Calculated properties

optPBE-vdW predicts that the (100) surface of HfRh2Al5 (I4/mmm) (4.1 Å film) has a density of states within about 0.2 eV of the Fermi level of 0.811 states/eV per atom.

r2SCAN+rVV10 predicts that an iron-for-vanadium substitution (Fe(V)) (site 2 of 2) in V4AuC2S (P-6m2) (1 in 16) has a density of states within about 0.4 eV of the Fermi level of 0.680 states/eV per atom.

r2SCAN gives substitutional vanadium in Au (1 in 27) (remark: doubtful) a net spin moment of the cell of 4.026 μB.

HSE06 gives the (110) surface of Zr2Ta2Rh (I4/mmm) (4.7 Å film) a work function of 4.22 eV.

HSE06 gives a neutral In vacancy in HfNbIn (I4mm) (27-atom cell, from the pure elements) (remark: doubtful: it includes the strain energy of another functional's geometry) a formation energy of 2.21 eV.

PBEsol+D3 gives an indium-for-cadmium substitution (InCd) in MgCdI4 (R-3m) (1 in 4) (remark: doubtful: the moment doesn't fit the electron count, so bands are partly filled on this k-mesh) a net spin moment of the cell of 0.556 μB and a largest spin moment on one atom of 0.182 μB.

PBEsol predicts that a neutral gallium-on-hafnium antisite defect (GaHf) in Hf2Mn3Ga (R-3m) (24-atom cell, from the pure elements) has a formation energy of 0.88 eV.

PBEsol gives NiO (R-3m) a largest spin moment on one atom of 1.307 μB. In the lab, it shows an ordered moment of 2 μB (rhombohedral, for Ni, neutron diffraction).

r2SCAN gives Ni8AgCu4Sn3 (Pmmm) a density of states within about 0.4 eV of the Fermi level of 0.453 states/eV per atom.

r2SCAN predicts that a 2D sheet of TaGeTe4 (Cmc21) (2 layers) has a calculated band gap of 0.00 eV.

MACE-MPA-0 (machine-learned potential) gives Ag2Ga2SeTe3 (C2) a bulk modulus of 39 GPa.

HSE06 gives a (110)-oriented surface of ZrCo2Al (Fm-3m) (4.2 Å film) a calculated band gap of 0.00 eV.

r2SCAN gives a neutral Ti-on-Te antisite in Na2TiTeO6 (R-3) (40-atom cell) a largest spin moment on one atom of 0.204 μB.

HSE06 predicts that a neutral vacancy on the oxygen sublattice (VO) (next to 1 In, 1 Ir and 1 Sc) in Sc2IrInO8 (Cmmm) (24-atom cell, from the pure elements) (remark: doubtful: it includes the strain energy of another functional's geometry) has a formation energy of 1.17 eV.

DD-r2SCANH predicts that a silver-for-silicon substitution (AgSi) in SiN2 (Pa-3) (1 in 16) has a net spin moment of the cell of 1 μB and a largest spin moment on one atom of 0.347 μB.

HISS gives a (001)-oriented surface of Au3Ag2Zn2 (C2/m) (18.9 Å film) a calculated band gap of 0.00 eV.

BEEF-vdW gives the (110) surface of V5WRu4 (P4/mmm) (4.2 Å film) a work function of 4.74 eV.

r2SCAN0 predicts that Ca6HfSe5S3 (Fmm2) (remark: doubtful: it includes the strain energy of another functional's geometry) has an energy of mixing from Ca6HfS8 and Ca6HfSe8 in the Fm-3m structure of 9.014 meV/atom.

r2SCAN gives a nickel-for-manganese substitution (NiMn) in θ-MnN (1 in 16) (remark: doubtful) a net spin moment of the cell of 2.171 μB.

vdW-DF-C09 predicts that the (100) surface of Zr5TiC6 (C2/m) (13.8 Å film) has a density of states within about 0.2 eV of the Fermi level of 0.140 states/eV per atom.

HSEsol gives WMoSeTe3 (P-6m2) a calculated widest gap near the Fermi level of 0.815 eV and a calculated gap between filled and empty levels of 0.815 eV.

TM gives InSb2AlAs4 (I-4) (remark: doubtful: it includes the strain energy of another functional's geometry) a formation energy of 0.19 eV per atom.

PBEsol predicts that AgS2 (Pa-3) has a density of states within about 0.4 eV of the Fermi level of 0.457 states/eV per atom.

r2SCAN gives a nickel-for-cobalt substitution (Ni(Co)) in V6RuCo (Pm-3) (1 in 4) a lattice constant a of 4.687 Å, a mean distance from the doped site to its 12 nearest neighbours of 2.629 Å and a change in volume per atom of 0.175 %.

r2SCAN gives a lutetium-for-strontium substitution (LuSr) in antiperovskite Sr3SnO (Pm-3m) (1 in 24) a calculated gap between filled and empty levels of 0.000 eV.

r2SCAN gives a neutral Se vacancy (site 1 of 2) in Hg3Zn5S6Se2 (P3m1) (48-atom cell, from the pure elements) a formation energy of 0.64 eV.

r2SCAN predicts that a (010)-oriented surface of RuSbAs (P21/c) (16.1 Å film) has a surface energy of 1.27 J/m².

PBEsol+SOC predicts that the (100) surface of CeAgAs2 (P4/nmm) (4.0 Å film) has a work function of 4.10 eV.

PBEsol gives a neutral palladium-on-scandium antisite defect (PdSc) (14-fold site) in Sc4PdAu2Ga (R-3m) (32-atom cell) a density of states within about 0.4 eV of the Fermi level of 0.664 states/eV per atom.

PBEsol gives BaMg2AgGa (I4mm) a density of states within about 0.4 eV of the Fermi level of 0.679 states/eV per atom.

optB88-vdW gives the neutral gallium self-interstitial (Ga(i)) in Zr6NiGa2 (P-62m) (27-atom cell, from the pure elements) (remark: doubtful: it includes the strain energy of another functional's geometry) a formation energy of 0.89 eV.

HSE06@PBE predicts that neutral interstitial hydrogen (H(i)) in YLuTa2O8 (C2) (24-atom cell) has a calculated widest gap near the Fermi level of 4.511 eV, a calculated gap between filled and empty levels of 1.115 eV, a net spin moment of the cell of 1 μB and a largest spin moment on one atom of 0.418 μB.